Calculated properties

According to r2SCAN-D4//ωB97X-D3(BJ), the reactant complex of the gas-phase protolysis MoO2I2 + HN(CH3)2 → MoO2(N(CH3)2)I + HI (singlet) (remark: not checked against measurements) has an enthalpy at 298 K relative to the separated reactants of -77.0 kJ/mol.